Calculated properties

Task: estimate the r2SCAN+rVV10 with HSE06 band edges result for Fm-3m CaSe(100) on P4/nmm BaZrN2(001).
Answer: valence band offset (CaSe relative to BaZrN2) 0.121 eV and conduction band offset (CaSe relative to BaZrN2) 0.984 eV

Q: What does r2SCAN+rVV10 give for Mo(110) on Nb2O5(100) (B-type pentoxide structure) (remark: this method failed a lab check: a work of adhesion's change between two substrates)?
A: The interfacial work of separation is 2.13 J/m^2, the min(W_sep, 2γ_metal) is 2.13 J/m^2 and the Young contact angle θY is 112 degrees.

Q: What does r2SCAN+rVV10 with HSE06 band edges give for hexagonal BeO(11-20) covered by cubic Mg2Si(110), coincidence cell 2?
A: The valence band offset (Mg2Si relative to BeO) is 4.97 eV and the conduction band offset (Mg2Si relative to BeO) is -4.09 eV.

Q: What does r2SCAN+rVV10 give for orthorhombic AlGaN2(100) [wurtzite (11-20)] covered by α-CaF2(110)?
A: The interfacial work of separation is 1.52 J/m^2, the minimum interfacial distance is 1.76 Å and the interfacial dipole is -2.22 eV.